Calculated properties

* HfPdNiGa (F$\bar{4}$3m, No. 216): hybrid DFT (HSE06) formation energy -0.7 eV atom⁻¹
* CuS$_2$C$_2$O$_6$H$_6$ (P$\bar{1}$, No. 2): mBEEF (remark: doubtful: it includes the strain energy of another functional's geometry) formation energy -0.8 eV atom⁻¹
* Ti$_5$WCo$_4$ (P4/mmm, No. 123): r2SCAN-L (remark: doubtful: it includes the strain energy of another functional's geometry) formation energy -0.3 eV atom⁻¹
* Na$_2$PdO$_3$ (C2/m, No. 12): DFT (PBEsol) formation energy -1.2 eV atom⁻¹
* Fe$_5$Pb (Cmmm, No. 65): DFT (r2SCAN) (remark: doubtful: it includes the strain energy of another functional's geometry) formation energy 0.3 eV atom⁻¹
* WV$_2$CrN$_4$ (Cmmm, No. 65): DFT-LDA (remark: doubtful: it includes the strain energy of another functional's geometry) formation energy -0.9 eV atom⁻¹
* SrAg2Pd (Cmcm): hybrid DFT (HSE06) formation energy -0.4 eV atom⁻¹
* Ni$_3$AuSn$_2$ (P6$_3$/mmc, No. 194): DFT (r2SCAN) formation energy -0.1 eV atom⁻¹